Computed values

formula & symmetry & system & method & remark & electron effective mass [electron masses] \\
\hline
W2MoS5Se & Cm & +2% uniaxial strain along [010], other dimensions held & PBE+D3(BJ) & doubtful & 0.62 \\